formula, symmetry, theory, result
(001) AlCa2MgO8ScSi surface, P2_1/m, r2SCAN, specific surface energy 1.10 J/m2
ScGaN2, P3m1, r2SCAN, V/N 11.7 A^3/atom